First-principles data

YSCl (Pmmn, no. 59) was studied in r2SCAN+rVV10, where its enthalpy of formation equals -2.5 eV per atom.